Calculated properties

AcCuTeO6 (space group P312) (+1.2% shear, axes [11-20] and [0001]) was studied in GGA-PBEsol, where its maximum atom-resolved spin moment equals 0.930 Bohr magnetons, its total energy per atom referenced to zero strain equals 0.359 meV per atom and its stress in shear equals 0.698 GPa.

TiCo3B (space group Pm-3m) was studied in HSE06, where its compression modulus equals 252 GPa.

Within N12, Ag2ZnO4 (space group I41/a) is found to have a volume per atom of 12 Å^3/atom.

TiCoSi (space group P-62m) was studied in r²SCAN, where its formation energy equals -0.7 eV atom⁻¹.

ScSi2 (space group P6/mmm) was studied in PBEsol+SOC, where its D(E) averaged from about 0.2 eV below to about 0.2 eV above EF equals 0.581 states/eV per atom.

Within r²SCAN, CrCuTe4 (space group P2/m) (-3% biaxial strain in the (100) plane) is found to have a lowest zone-centre optic mode frequency (negative when imaginary) of 51.32 cm⁻¹.

YRuZn (space group P-6m2) was studied in BEEF-vdW, where its volume per atom equals 20 Å^3/atom.

Within GGA-PBEsol, FrPtF6 (space group R-3m) (+2% biaxial strain in the (0001) plane) is found to have a D(E) averaged from about 0.2 eV below to about 0.2 eV above EF of 1.721 states/eV per atom, a total energy per atom referenced to zero strain of 0.977 meV per atom and an average in-plane normal stress (+ tensile, − compressive) of 0.275 GPa.

Within PBEsol+D3(BJ), AuCu5Sn2 (space group I4/mmm) is found to have a D(E) averaged from about 0.2 eV below to about 0.2 eV above EF of 0.289 states/eV per atom.

KNO2 (space group Amm2) was studied in HSEsol, where its computed lowest direct band-gap energy E_dir equals 4.147 eV and its harmonic mean of the directional hole effective masses equals 3.142 m_0.

Within r²SCAN-L, MoC (space group Cmcm) (at 4 GPa) is found to have a volume per atom of 11 Å^3/atom.

Within MACE-MPA-0 (machine-learned potential), KGeO6I (space group P312) is found to have a C44 of 11.84 GPa, a Voigt-Reuss-Hill Poisson ratio ν_VRH of 0.277, an isotropic aggregate VP of 4.595 km/s, an aggregate shear-wave velocity VS of 2.553 km/s and a Debye temperature from elastic constants of 338.3 K.